DFT results

crystal  system  functional  zirconium–oxygen separation along the bond to the leaving group [Å]  unsigned wavenumber of the imaginary mode [1/cm]
third transition state in the aqueous cleavage of the Zr-O bond of ZrF3-OSi(OH)3 (a cluster model of a silicate of Zr) by HF with H3O⁺  3 further explicit waters, etchant at 1 mol/L, its parts already together, a path on which the metal first binds the new group; at this point: H transfer  B3LYP-D4/C-PCM  2.205  598